DFT results

Q: What does r²SCAN give for Ta2Nb3Au (P4/mmm, tetragonal)?
A: The spectral width of the hyperbolic regime is 0.00 eV and the mean ε2 over 800–2500 nm (interband only, no Drude term) is 55.

Task: estimate the r²SCAN result for Ba2SrBiO5 (Cmc2_1, orthorhombic).
Answer: total DOS at the Fermi energy calculated with SOC 0.09 per eV per atom

Q: What does r²SCAN give for ordered Hf0.25Zr0.75As (P3m1, trigonal)?
A: The spectral width of the hyperbolic regime is 0.00 eV and the mean ε2 over 800–2500 nm (interband only, no Drude term) is 36.

Q: What does r²SCAN give for Ni6CuSb (P-6m2)?
A: The average volume per atom is 11.7 Å³ per atom.

Q: What does r²SCAN give for La3Mg4In4 (Immm, orthorhombic)?
A: The ρλ product along the least favorable axis is 69.4 ×10⁻¹⁶ Ω m².

Q: What does r²SCAN give for Ag2FeSiS4 (Pc, monoclinic)?
A: The bulk modulus B0 is 66 GPa.

Q: What does r²SCAN give for Na4AgF5 (Immm, orthorhombic)?
A: The electron effective mass along b is 0.59 m0, the me* along a is 0.66 m0 and the effective electron mass in the c direction is 1.1 m0.

Task: estimate the r²SCAN+rVV10 shifted to the HSE06 gap result for Sc3SI4Br3 (P3m1, trigonal).
Answer: n⊥c (λ = 589 nm) 2.37 and refractive index at 589 nm for light polarized along c 2.23

Q: What does r²SCAN give for YSc3Mg3 (P6_3/m, hexagonal)?
A: The density of states at the Fermi energy is 0.84 per eV per atom.

Task: estimate the r²SCAN result for BaSiTeO6 (P312, trigonal).
Answer: electron occupation of the 5p subshell per tellurium atom 1.3, normalized first moment of the occupied Te 5p projected density of states about the VBM -4.84 eV, electron occupation of the 2p subshell per oxygen atom 5.1 and normalized first moment of the occupied O 2p projected density of states about the VBM -2.03 eV

Q: What does r²SCAN+rVV10 give for C14H10N4O6S (P-1, triclinic)?
A: The electron occupation of the 2p subshell per nitrogen atom is 2.1, the normalized first moment of the occupied N 2p projected density of states about the VBM is -7.37 eV, the electron occupation of the 3p subshell per sulfur atom is 3.8 and the normalized first moment of the occupied S 3p projected density of states about the VBM is -3.23 eV.

Task: estimate the r²SCAN result for La2Ag3Ga (Imm2, orthorhombic).
Answer: ρλ product along the least favorable axis 28.4 ×10⁻¹⁶ Ω m²

Q: What does r²SCAN give for BaSrAuSi3 (Fmmm, orthorhombic)?
A: The single-crystal elastic constant C11 is 163 GPa, the single-crystal elastic constant C12 is 27.0 GPa, the single-crystal elastic constant C13 is 38.8 GPa, the single-crystal elastic constant C22 is 106 GPa, the single-crystal elastic constant C23 is 26.0 GPa and the single-crystal elastic constant C33 is 161 GPa.

Q: What does r²SCAN+rVV10 give for C8H20F4O4Te (P2_1, monoclinic)?
A: The shortest C–H bond length is 1.09 angstrom, the shortest C–O bond length is 1.42 angstrom and the shortest Te–F bond length is 1.89 angstrom.

Task: estimate the r²SCAN result for Zr3Mo4 (I4/mmm, tetragonal).
Answer: electron count per formula unit in the interstitial region 0.03

Q: What does r²SCAN+rVV10 give for KAgSe (P63/mmc)?
A: The in-plane (ab) electron effective mass is 0.079 m0 and the effective electron mass in the c direction is 0.41 m0.

Q: What does r²SCAN+rVV10 give for TlCuSnCl6 (P-31c)?
A: The shortest Sn–Cl bond length is 2.46 angstrom, the shortest Cu–Cl bond length is 2.51 angstrom and the shortest Tl–Cl bond length is 3.14 angstrom.

Task: estimate the r²SCAN+rVV10 shifted to the HSE06 gap result for MgBe2Te3 (Cc, monoclinic).
Answer: long-wavelength refractive index 2.50, ε_inf 6.27, refractive index at a wavelength of 589 nm 2.65, optical birefringence (λ → ∞) 0.013, optical birefringence at 589 nm 0.016 and Abbe number Vd 14

Q: What does r²SCAN+rVV10 give for KTlSe (P2_1/m, monoclinic)?
A: The mean K Bader volume is 22.4 Å^3, the mean Tl Bader volume is 37.0 Å^3 and the mean Se Bader volume is 41.3 Å^3.

Task: estimate the r²SCAN result for Mg3AgZn (Pmmn, orthorhombic).
Answer: average volume per atom 19.6 Å³ per atom

Q: What does r²SCAN give for LaYInGa (P4mm, tetragonal)?
A: The reflectance (λ = 450 nm) is 60 %, the reflectance (λ = 550 nm) is 62 %, the reflectance (λ = 633 nm) is 61 % and the reflectance (λ = 650 nm) is 61 %.

Task: estimate the r²SCAN result for La8S (P-62m, hexagonal).
Answer: crystallographic density Dx 6.03 g/cm3

Task: estimate the r²SCAN result for La2Mg4RuPt (Amm2, orthorhombic).
Answer: lightness (L*) 78, CIELAB red-green coordinate a* 0.00, b* -1 and C*ab 1

Q: What does r²SCAN+rVV10 give for Cs2BeHfTe4 (Fddd)?
A: The normalized first moment of the occupied Te 5p projected density of states about the VBM is -1.75 eV.

Q: What does r²SCAN give for Co2TaAl (Fm-3m)?
A: The shortest Co–Al bond length is 2.56 angstrom and the shortest Co–Ta bond length is 2.56 angstrom.

Task: estimate the r²SCAN result for Cu2Zn3 (Fdd2, orthorhombic).
Answer: enthalpy of formation -0.07 eV atom⁻¹
Experiment gives Cu2Zn3 (phase not stated) a formation enthalpy of -16 kcal/mol, or -0.139 eV/atom (298 K).

Q: What does r²SCAN give for YInGe2 (P4/mmm)?
A: The Y-4d N(EF) per eV per Y atom is 0.40, the In-5s N(EF) per eV per In atom is 0.081, the In-5p N(EF) per eV per In atom is 0.22, the Ge-4s N(EF) per eV per Ge atom is 0.083 and the Ge-4p N(EF) per eV per Ge atom is 0.42.

Task: estimate the r²SCAN+rVV10 result for Ba2PdGa (R3m, rhombohedral).
Answer: imaginary part of the dielectric constant due to interband transitions at 0.5 eV 43, imaginary part of the dielectric constant due to interband transitions at 0.75 eV 23, imaginary part of the dielectric constant due to interband transitions at 1 eV 23, imaginary part of the dielectric constant due to interband transitions at 1.25 eV 29, imaginary part of the dielectric constant due to interband transitions at 1.5 eV 20 and imaginary part of the dielectric constant due to interband transitions at 2 eV 8.6

Q: What does r²SCAN give for MgAl2SnO6 (R3, rhombohedral)?
A: The electron DOS effective mass is 0.41 m0, the CB effective density of states at 300 K is 6.5e+18 cm^-3, the energy distance from the lowest conduction band to the next is 4.13 eV, the hole effective mass mh* is 3.0 m0, the DOS effective mass m*_DOS (holes) is 8.3 m0 and the effective density of states in the valence band at 300 K is 6e+20 cm^-3.

Q: What does r²SCAN+rVV10 give for SrCa3Ni (Pmn21)?
A: The free-carrier plasma frequency is 2.11 eV, the vF,rms is 3.23 ×10⁵ m/s, the ρλ is 38.5 ×10⁻¹⁶ Ω m², the ωp,min is 1.86 eV, the maximum Drude plasma frequency is 2.27 eV and the ρ0λ along the best axis is 35.2 ×10⁻¹⁶ Ω m².

Q: What does r²SCAN shifted to the HSE06 gap give for Li2PbNpS4 (P2/m, monoclinic)?
A: The long-wavelength refractive index is 2.59, the ε_inf is 6.69, the refractive index at a wavelength of 589 nm is 2.80, the optical birefringence (λ → ∞) is 0.229, the optical birefringence at 589 nm is 0.249 and the direct-transition absorption onset at α = 1 × 10⁴ cm⁻¹ is 1.79 eV.

Task: estimate the r²SCAN+rVV10 result for RbAgSe4 (P2_12_12_1, orthorhombic).
Answer: me* along a 0.42 m0, effective electron mass in the c direction 1.5 m0 and electron effective mass along b 2.0 m0